DFT results

When CrMnIrSi (F-43m) is calculated with LDA (remark: doubtful), the calculated band-gap energy is 0.00 eV.
We ran rVV10 on MgTeMoO6 (P21212) and found that its conduction-band effective mass is 1.68 m_e.